compound, symmetry, case, method, remark, calculated bandgap energy [eV]
Pb4CdS3Se2, R3m, "(11-20) surface, 6.2 Å film", HISS, doubtful: the cell's symmetry or starting geometry may have kept it from a lower structure, 1.33
ScGeO, No. 129, "(100) surface plane, 5.5 Å film", HSE, -, 0.00
Rb2TlBr3, Immm, "(010) surface, 10.1 Å film", HSE, -, 4.73
AgPdF4, No. 14, -, HSE, "doubtful: a missing or small moment may come from starting with too little spin, or none", 0.00